Simulation summary

- NaAuC2N2 (R-3): PBE effective mass of electrons 0.31 m0
- AlN (aluminium nitride) (P6$_3$/mmc): revTPSS frequency of the lowest Γ-point optical mode (negative values denote imaginary frequencies) 192.6 1/cm
- MoTa (Cmmm): SevenNet-l3i5 (machine-learned potential) formation energy -0.14 eV per atom
- NbTiSi$_2$ (Cmmm), biaxially strained by -2.4% in the (001) plane: PBEsol frequency of the lowest Γ-point optical mode (negative values denote imaginary frequencies) 54.37 1/cm
- H-lanthanum orthoborate (P2$_1$/m): PBE (remark: without LO-TO splitting) top zone-centre optical mode 1234 1/cm
- CrZnCuF$_6$ (P$\bar{3}$1c): PBE+U cell parameter a 5.270 Å, c lattice constant 9.125 Å
- PbGeC$_2$ (P$\bar{4}$m2), under uniaxial strain of +2% in the [110] direction, other dimensions fixed: r²SCAN strain energy E$_s$ 4.000 meV atom⁻¹, longitudinal stress in uniaxial tension (+) or compression (−) 4.410 GPa
- SnAgNaBaSe$_4$ (C2), P = 2 GPa: r2SCAN+D3(BJ) frequency of the lowest Γ-point optical mode (negative values denote imaginary frequencies) 29.37 1/cm, ε$_∞$ (isotropic average) 6.205, n$_∞$ (orientational average) 2.491
- SnZrS$_2$Se$_2$ (P$\bar{3}$m1): PBE+D3(BJ) density 5.135 g cm⁻³, average nearest-neighbor distance 2.636 Å, cell parameter a 3.704 Å, c lattice constant 11.76 Å, mean bond length between the Sn site and its 6 nearest neighbours 2.593 Å
- ordered ZnSe$_{0.5}$Te$_{0.5}$ (Pm): PBEsol volume 25.0 Å^3/atom
- Ca$_3$AsSb (Pmm2): LAK (remark: doubtful) m$_h$* (harmonic average over directions) 1.600 m0
- SnSi4 (C2/m), on the lattice of GeSi4: PBEsol average nearest-neighbor distance 2.320 Å, mean bond length between the Sn site and its 4 nearest neighbours 2.463 Å